Computed values

## MoVTe4 (space group P-6m2)
SCAN results
electronic density of states near the Fermi level (within about 0.4 eV): 0.202 states/eV per atom
spin polarization P close to the Fermi level: 23.13 %
highest spin magnetic moment among all atomic sites: 1.231 μ_B

## WReO6 (space group Fm-3m), V substituting for W, 1 in 4
GGA-PBE results
remark: doubtful: the cell isn't fully relaxed
electronic density of states near the Fermi level (within about 0.4 eV): 0.152 states/eV per atom

## Zr2InC MAX phase (space group P63/mmc), Zn substituting for In, 25% Zn
GGA-PBEsol results
electronic density of states near the Fermi level (within about 0.4 eV): 0.462 states/eV per atom

## WMo3N4 (space group Cm), Sn incorporated on the W sublattice (site 1 of 2), 1 in every 4 substituted
optB88-vdW results
electronic density of states near the Fermi level (within about 0.4 eV): 0.386 states/eV per atom

## ZrTiSi2 (space group Pmc21), neutral missing Zr atom, 32 atoms per supercell
GGA-PBE results
electronic density of states near the Fermi level (within about 0.4 eV): 0.483 states/eV per atom

## SnPtSSe3 (space group P3m1)
PBE+rVV10L results
electronic density of states near the Fermi level (within about 0.4 eV): 0.196 states/eV per atom

## CoPt2Cu (space group Pmmm), neutral missing Pt atom, 32 atoms per supercell
r²SCAN results
electronic density of states near the Fermi level (within about 0.4 eV): 0.627 states/eV per atom
spin polarization P close to the Fermi level: -41.78 %
total spin moment per cell: 21.76 μ_B
highest spin magnetic moment among all atomic sites: 2.255 μ_B

## VTaC2 (space group R-3m), Ti incorporated on the Ta sublattice, 1 in every 7 substituted
AM05 results
electronic density of states near the Fermi level (within about 0.4 eV): 0.402 states/eV per atom

## pyrite PdSe2, Cu incorporated on the Pd sublattice, 1 in every 8 substituted
WC results
electronic density of states near the Fermi level (within about 0.4 eV): 0.546 states/eV per atom

## HgBa2CuO4 (space group P4/mmm), neutral missing Hg atom, 32 atoms per supercell
GGA-PBEsol results
remark: doubtful
electronic density of states near the Fermi level (within about 0.4 eV): 0.258 states/eV per atom

## ZrCrN2 (space group P-6m2)
GGA-PBE results
electronic density of states near the Fermi level (within about 0.4 eV): 0.597 states/eV per atom
spin polarization P close to the Fermi level: 37.91 %
highest spin magnetic moment among all atomic sites: 1.542 μ_B

## NbSi2C3 (space group P3m1), neutral missing Si atom (site 2 of 2), 24 atoms per supercell
SCAN results
electronic density of states near the Fermi level (within about 0.4 eV): 0.242 states/eV per atom

## TiNbAlC (space group P-6m2), Hg incorporated on the Al sublattice (next to 6 Al and 6 Ti), 1 in every 8 substituted
rSCAN results
electronic density of states near the Fermi level (within about 0.4 eV): 0.321 states/eV per atom

## hcp Hf (space group P63/mmc), Ta substituting for Hf, 1 in 36
GGA-PBEsol results
electronic density of states near the Fermi level (within about 0.4 eV): 0.928 states/eV per atom

## TaNbS2Se2 (space group P3m1)
PBE+D3(BJ) results
remark: doubtful
electronic density of states near the Fermi level (within about 0.4 eV): 0.660 states/eV per atom

## Li2CSe3 (space group P63/mcm)
GGA-PBE results
electronic density of states near the Fermi level (within about 0.4 eV): 0.177 states/eV per atom